Computed values

Task: estimate the DFT (PBEsol) result for randomly placed Ru atoms on Al sites in Al in Fm-3m (2.9 per 100 lattice sites).
Answer: typical Ru–Ru nearest-neighbor distance 4.38 Å, typical nearest-neighbor distance from Ru to Al 2.70 Å and typical Al–Al nearest-neighbor distance 2.79 Å

Task: estimate the DFT (PBEsol) result for randomly distributed substitutional Ru on Ta sites in elemental tantalum in Im-3m (6.0 defects per 100 lattice sites).
Answer: typical Ru–Ru nearest-neighbor distance 3.56 Å, typical nearest-neighbor distance from Ru to Ta 2.74 Å and typical Ta–Ta nearest-neighbor distance 2.80 Å